bcc Au by PBE → Young's modulus (Hill average) 55.23 GPa, Poisson's ratio (Hill average) 0.431 [lab value: Au (Fm-3m): Young's modulus 82.7 GPa (wrought); Au (phase not stated): Poisson's ratio 0.42 (rolled, annealed)]
D03 Fe3Ge by PBE (remark: doubtful) → Young's modulus (Hill average) 155.2 GPa